According to r²SCAN, Si substituting for Ge in Ru4Zn2GaGe (P4/mmm) (1 in 4) has a unit-cell edge length a of 4.220 Å, a c lattice constant of 5.976 Å, an average distance from the dopant site to its 8 nearest neighbors of 2.533 Å and a volumetric strain based on volume per atom of -0.548 %.

At the EV93 level, the (010) face of BaZn2Sb2 (Pnma, No. 62) (9.0 Å thin film) shows an IP of 3.36 eV.

At the MS1 level, an As_Cd^0 center in Cs2SrCdAs2 (P-4m2, No. 115) (48-site supercell, all Δμ = 0 relative to the elemental phases) (remark: doubtful: it includes the strain energy of another functional's geometry) shows an energy of formation of 1.03 eV.

At the r2SCAN+D3(BJ) level, an ultrathin sheet of SnAsSe3 (P63mc, No. 186) (2L) shows a D(E) averaged from about 0.2 eV below to about 0.2 eV above EF of 0.509 states/eV per atom.

At the GGA-PBEsol level, Sc2Zn2Sn (C2/m) shows a volume per atom of 18.5 A^3/atom.

At the HSE level, Fe substituting for Co in SrLaCoH6 (F-43m) (1 in 8) shows a D(E) averaged from about 0.4 eV below to about 0.4 eV above EF of 0.123 states/eV per atom, an electron spin polarization in an energy window around EF of 40.12 %, a net magnetic moment of the simulation cell (spin only) of 14.79 Bohr magnetons and a max. atomic spin moment ms of 1.651 Bohr magnetons.

According to r2SCAN+D3(BJ), the (100) face of AlBP2 (Pmn21, No. 31) (5.2 Å thin film) has a calculated smallest direct gap of 0.977 eV.

According to r2SCAN+rVV10, Sr6IrRhC6P4N2 (Pm, No. 6) has an E_f of -0.48 eV/atom.